First-principles data

Compound  Symmetry  Method  Result
La3AuIn2  P4/mmm  r2SCAN meta-GGA  N(EF) with SOC 0.79 per eV per atom
In8Pd3Ba3  #71  r2SCAN meta-GGA  ε2 at 0.5 eV excluding the intraband (Drude) term 41; ε2 at 0.75 eV excluding the intraband (Drude) term 32; ε2 at 1 eV excluding the intraband (Drude) term 37; ε2 at 1.25 eV excluding the intraband (Drude) term 35; ε2 at 1.5 eV excluding the intraband (Drude) term 26; ε2 at 2 eV excluding the intraband (Drude) term 20
Pb2KCs2Cl7  #139  r²SCAN+rVV10  effective mass of holes in the a–b plane 0.28 m₀
Ca2AgAuSb2  Pm  r²SCAN+rVV10  Ca 3d projected DOS at the Fermi level (states/eV per Ca atom) 0.010; Ag 4d projected DOS at the Fermi level (states/eV per Ag atom) 0.002; Au 5d projected DOS at the Fermi level (states/eV per Au atom) 0.002; Sb 5s projected DOS at the Fermi level (states/eV per Sb atom) 0.00; Sb 5p projected DOS at the Fermi level (states/eV per Sb atom) 0.014